Simulation summary

titanium aluminide (TiAl) in I4_1/amd by MGGAC -> D(E) averaged from about 0.4 eV below to about 0.4 eV above EF 0.536 states/eV per atom